Calculated properties

At the r2SCAN+U+rVV10 level, VMnTlCl<sub>6</sub> (C2) shows a hole mass 2° off [101] of 1.2 m0, a hole eff. mass (b direction) of 2.7 m0 and a hole mass 6° off [10−1] of 5.7 m0.
At the DFT (r2SCAN) level, InLi<sub>2</sub> (Cmcm) shows a modulus of rigidity of 23.0 GPa, a Young's modulus of elasticity of 55.1 GPa, a Poisson ratio of 0.20, a ρ of 3.83 g/cm³, a bulk modulus under hydrostatic loading of 30.3 GPa and a universal elastic anisotropy index of 3.2.
At the r2SCAN+rVV10 level, SrCdIn2Cl6 (P4mm) shows an occupation n_4d per Cd atom of 10, a centroid of the occupied Cd 4d PDOS (E<sub>VBM</sub> = 0) of -7.08 eV, an occupation n_5s per In atom of 1.9, a centroid of the occupied In 5s PDOS (E<sub>VBM</sub> = 0) of -1.66 eV, an occupation n_5p per In atom of 0.7 and an occupation n_3p per Cl atom of 5.7.
At the r2SCAN+U level, NiMn<sub>3</sub>P<sub>4</sub>O<sub>16</sub> (Pm) shows a spontaneous magnetization of 0.57 T and a spin polarisation at the Fermi level of 100 %.
At the r2SCAN+rVV10 level, TiSe<sub>2</sub>O<sub>6</sub> (R3) shows a modulus of rigidity of 22.6 GPa, a Young's modulus of elasticity of 55.6 GPa, a Poisson ratio of 0.23, a ρ of 3.97 g/cm³, a bulk modulus under hydrostatic loading of 27.3 GPa and a universal elastic anisotropy index of 2.1.
At the DFT (r2SCAN) level, IrRh<sub>2</sub>La<sub>6</sub>N (R3) shows an average net Bader charge per La atom of 1.24 e, an average net Bader charge per Rh atom of -1.85 e, an average net Bader charge per Ir atom of -1.91 e and an average net Bader charge per N atom of -1.82 e.
At the DFT (r2SCAN) level, Mn<sub>5</sub>VSi<sub>2</sub> (R-3m) shows a spin polarisation at the Fermi level of 100 %.
At the DFT (r2SCAN) level, AgHgS<sub>2</sub>O<sub>8</sub> (C2/m) shows an occupation n_4d per Ag atom of 9.4, a centroid of the occupied Ag 4d PDOS (E<sub>VBM</sub> = 0) of -2.44 eV, an occupation n_5d per Hg atom of 9.9, a centroid of the occupied Hg 5d PDOS (E<sub>VBM</sub> = 0) of -4.97 eV, an occupation n_3p per S atom of 1.2 and a centroid of the occupied S 3p PDOS (E<sub>VBM</sub> = 0) of -6.57 eV.
According to DFT (r2SCAN), Ga<sub>2</sub>Co<sub>3</sub>La (P6/mmm) has a (ρλ)_max (worst transport axis) of 28.1 ×10⁻¹⁶ Ω m².
At the r2SCAN+rVV10 level, Td-molybdenum ditelluride shows an imaginary part of the interband dielectric function at 0.5 eV of 14, an imaginary part of the interband dielectric function at 0.75 eV of 11, an imaginary part of the interband dielectric function at 1 eV of 11, an imaginary part of the interband dielectric function at 1.25 eV of 10, an imaginary part of the interband dielectric function at 1.5 eV of 9.2 and an imaginary part of the interband dielectric function at 2 eV of 10.
According to DFT (r2SCAN), Ag<sub>3</sub>GeF<sub>9</sub> (C2/c) has an effective electron mass at 2° to the c direction of 3.5 m0, an effective electron mass in the b direction of 11 m0 and an effective electron mass at 2° to the a* axis of 38 m0.
At the r2SCAN+rVV10 level, Bi<sub>2</sub>SnSc<sub>6</sub>Te<sub>3</sub> (C2/m) shows a ratio of absorption cross-section to particle volume for a small sphere suspended in water at wavelengths of 400 to 700 nm of 14 μm²/μm³ and a ratio of absorption cross-section to particle volume for a small sphere suspended in water at wavelengths of 700 to 1350 nm of 6.8 μm²/μm³.
At the r2SCAN shifted to the HSE06 gap level, pyrochlore praseodymium zirconate (remark: 4f levels left out) shows a long-wavelength refractive index of 2.03, a high-frequency dielectric constant of 4.12, an optical constant n at 589 nm of 2.07, an Abbe number V<sub>d</sub> of 40, a direct absorption edge (α = 1 μm⁻¹) of 5.89 eV and a computed optical absorption onset relative to E<sub>g</sub> of 0.61 eV.
At the DFT (r2SCAN) level, Zn<sub>3</sub>Hf<sub>3</sub>N (Fd-3m) shows a ratio of absorption cross-section to particle volume for a small sphere suspended in water at wavelengths of 400 to 700 nm of 18 μm²/μm³ and a ratio of absorption cross-section to particle volume for a small sphere suspended in water at wavelengths of 700 to 1350 nm of 5.7 μm²/μm³.
At the r2SCAN+U+rVV10 level, Ba2CrCl6 (P21/c) shows a Cr–Cl nearest-neighbor distance of 2.39 Å and a Ba–Cl nearest-neighbor distance of 3.11 Å.
At the r2SCAN+rVV10 level, Bi<sub>2</sub>EuCaRb<sub>2</sub> (P-4m2) shows a centroid of the occupied Bi 6s PDOS (E<sub>VBM</sub> = 0) of -10.32 eV, an occupation n_6p per Bi atom of 4.4 and a centroid of the occupied Bi 6p PDOS (E<sub>VBM</sub> = 0) of -1.73 eV.
According to hybrid DFT (HSE06), PtSiP (P21) has a computed lowest direct bandgap of 0.99 eV, a computed E<sub>g</sub> (with SOC) of 0.50 eV and a computed smallest direct gap including spin–orbit coupling (SOC) of 0.93 eV.
At the DFT (r2SCAN) level, Sn<sub>3</sub>Rh<sub>4</sub>Sc (I4/mmm) shows an imaginary part of the interband dielectric function at 3 eV of 14 and an imaginary part of the interband dielectric function at 5 eV of 11.
At the DFT (r2SCAN) level, NiHoB<sub>4</sub> (I4/mmm) (remark: metallic, and in good metals electrons carry most of the heat) shows a bulk-to-shear modulus ratio of 1.35, a longitudinal wave speed c<sub>L</sub> of 7.30 km s⁻¹, a v<sub>t</sub> of 4.46 km s⁻¹, a Debye velocity of 4.92 km s⁻¹, a Θ<sub>D</sub> of 683 K and a minimum lattice thermal conductivity κ<sub>min</sub> of 2.0 W/m·K.
According to r2SCAN+rVV10, Au<sub>2</sub>SbF<sub>8</sub> (C2/m) has a DOS at the Fermi level of 0.061 per eV per atom.
At the r2SCAN shifted to the HSE06 gap level, Zn4Si2O7(OH)2 (Cm) shows a direct absorption edge (α = 1 μm⁻¹) of 5.36 eV, a computed optical absorption onset relative to E<sub>g</sub> of 0.23 eV, a direct absorption edge (α = 10 μm⁻¹) of 6.35 eV, a linear absorption coefficient (direct transitions, 589 nm) of 0.00 per μm and a photovoltaic efficiency limit of a 0.5 μm film from direct optical transitions of 0.0 %.
According to DFT (r2SCAN), Ga<sub>4</sub>ZnCa (Cmcm) has a ratio of absorption cross-section to particle volume for a small sphere suspended in water at wavelengths of 400 to 700 nm of 9.5 μm²/μm³ and a ratio of absorption cross-section to particle volume for a small sphere suspended in water at wavelengths of 700 to 1350 nm of 2.6 μm²/μm³.
According to DFT (r2SCAN), TaCoSi (Pnma) has an incompressibility of 253 GPa.
At the hybrid DFT (HSE06) level, CuMn4O8 (C2/m) shows a computed band gap E<sub>g</sub> of 2.47 eV.